Calculated properties

magnesium tin telluride MgSn4Te5 [C2/m], substitutional In impurity at the Sn site (In_Sn) (site 2 of 2), 1 in 12 / DFT (r2SCAN) (remark: doubtful: it includes the strain energy of another functional's geometry) / substitution energy: -0.14 eV
MAX-phase Ta2GaC, substitutional Sn impurity at the Ta site (Sn_Ta), 1 in 16 / optB88-vdW (remark: doubtful: it includes the strain energy of another functional's geometry) / substitution energy: 4.23 eV
barium zirconium fluoride BaZrF6 [Cmme], substitutional Cl impurity at the F site (Cl_F) (3-fold site), 1 in 24 / DFT-PBEsol / substitution energy: 2.82 eV
L12 PtCu3, substitutional Be impurity at the Cu site (Be_Cu), 1 in 24 / DFT-PBEsol / substitution energy: -0.75 eV
LaNb2Al4 intermetallic [I4/mmm], substitutional vanadium impurity at the Nb site, 1 in 8 / PET-OMat-S (machine-learned potential) / substitution energy: 0.46 eV
rubidium lanthanum osmium oxide Rb2LaOsO6 [Fm-3m], substitutional Sc impurity at the La site (Sc_La), 1 in 4 / r2SCAN+SOC / substitution energy: 1.04 eV
lanthanum nickel boride LaNi4B [P6/mmm], substitutional Ga impurity at the B site (Ga_B), 1 in 6 / r2SCAN+SOC (remark: doubtful: it includes the strain energy of another functional's geometry) / substitution energy: 1.13 eV
MoSi2-type Au2Al, substitutional Hg impurity at the Al site (Hg_Al), 1 in 9 / DFT (r2SCAN) / substitution energy: 1.69 eV
copper mercury tin sulfide Cu2HgSnS4 [I-42m], substitutional Pt impurity at the Sn site (Pt_Sn), 1 in 5 / r2SCAN+SOC / substitution energy: 1.57 eV
ScHf2Cu9 intermetallic [C2/m], substitutional Au impurity at the Cu site (Au_Cu) (site 3 of 3), 1 in 27 / hybrid DFT (HSE06) (remark: doubtful: it includes the strain energy of another functional's geometry) / substitution energy: -0.43 eV
sulphotsumoite (Bi3Te2S), substitutional Br impurity at the Te site (Br_Te) (6-fold site), 1 in 12 / r2SCAN+D3(BJ) / substitution energy: -0.35 eV
MgPt6Pd intermetallic [Fm-3m], substitutional Li impurity at the Mg site (Li_Mg), 1 in 4 / PET-OMat-S (machine-learned potential) / substitution energy: 0.61 eV
magnesium yttrium rhodium phosphide MgY2Rh4P3 [C222], substitutional As impurity at the P site (As_P) (8-fold site), 1 in 9 / r2SCAN-L (remark: doubtful: it includes the strain energy of another functional's geometry) / substitution energy: 0.05 eV
ScIr2Ga4 intermetallic [R-3m], substitutional Si impurity at the Ga site (Si_Ga) (10-fold site), 1 in 16 / DFT (r2SCAN) / substitution energy: -0.32 eV
PtPd5 intermetallic [P-6m2], substitutional Ag impurity at the Pd site (Ag_Pd) (site 2 of 3), 1 in 45 / PET-OMat-S (machine-learned potential) / substitution energy: -0.03 eV
As1 K1 Se2 [Cc], substitutional I impurity at the Se site (I_Se) (site 2 of 4), 1 in 16 / PET-OMat-S (machine-learned potential) / substitution energy: 0.41 eV